First-principles data

Al4TeSeS2 (Cm) | r2SCAN+D3(BJ) | average bond length from Al to its 4 closest atoms: 2.468 Å
Ag$_9$AuSn$_4$ (P1, no. 1), distant dopant pair | vdW-DF-cx | mean density of states in a window of roughly ±0.4 eV centred on E$_F$: 0.315 states/eV per atom